rev-vdW-DF2//r2SCAN+rVV10 run on α-AlF₃(011̄2), six-coordinated site, reaction Al* + 3 F* + 3 Htfac(g) → Al vacancy + Al(tfac)3(g) + 3 HF(g) (tfac = trifluoroacetylacetonate) at a top Al atom (originally bonded to 6 F), periodic surface cell, 1.92 nm² in area (remark: r2SCAN+rVV10 missed its lab check on which materials etch) finished: energy of the overall reaction per atom removed = 3.79 eV
rev-vdW-DF2//r2SCAN+rVV10 run on fluorinated m-HfO₂(1̄11), F areal density 18.3 × 10¹⁴ cm⁻², reaction Hf* + 4 F* + 2 SiBr4(g) → Hf vacancy + HfF2Br2(g) + 2 SiFBr3(g) at a top Hf atom (originally bonded to 6 F; already out on the surface, 6.3 Å from its lattice site), rebuilt surface, 1.31 nm² simulation cell (remark: r2SCAN+rVV10 missed its lab check on which materials etch; the surface has many rebuilt forms, and lower ones may exist; the surface is metastable, as it has a lower form) finished: energy of the overall reaction per atom removed = 1.49 eV
r2SCAN+rVV10 run on (001)-oriented SnF₄ surface, reaction Sn* + 4 F* + 3 SiI4(g) → Sn vacancy + SnFI3(g) + 3 SiFI3(g) at a top Sn atom (originally bonded to 6 F), periodic surface cell, 1.65 nm² in area (remark: this method missed its lab check on which materials etch) finished: energy of the overall reaction per atom removed = 0.88 eV
rev-vdW-DF2//r2SCAN+rVV10 run on ScF₃(100) (6-fold coordinated site), reaction Sc* + 3 F* + 3 HBr(g) → Sc vacancy + ScBr3(g) + 3 HF(g) at a top Sc atom (originally bonded to 6 F), periodic surface cell, 1.62 nm² in area (remark: r2SCAN+rVV10 missed its lab check on which materials etch; includes a rearrangement of the surface; the vacancy's form may be peculiar to r2SCAN+rVV10) finished: energy of the overall reaction per atom removed = 4.81 eV
HSE06-D3(BJ)//r2SCAN+rVV10 run on GaF₃(011̄2) surface at its five-coordinated site, reaction Ga* + 3 F* + CO(g) → Ga vacancy + GaF3(CO)(g) at a top Ga atom (originally bonded to 5 F), periodic surface cell, 2.01 nm² in area (remark: not checked against measurements) finished: energy of the overall reaction per atom removed = 3.68 eV